## palladium diselenide (#15)
HSE12 results
theoretical E_g (direct): 0.790 eV

## ZnSnS3 (#148)
BEEF-vdW results
theoretical E_g (direct): 1.444 eV